[HSE06] zinc(II) oxide (ZnO), Ru_Zn defect, charge +1, spin 5/2, about C3v symmetry, nucleus: Ru with 4 O at 2.04 to 2.05 Å, part of the defect and with the most spin (remark: not checked against measurements): quadrupole coupling eQVzz/h of ¹⁰¹Ru = 13.8 MHz, field-gradient asymmetry η = 0.00